We ran r²SCAN+rVV10 on Co4I3Br9 (space group R-3) and found that its formation energy is -0.41 eV/atom.
When Heusler LaAu2In (space group Fm-3m) is calculated with PBE, the formation energy is -0.71 eV/atom.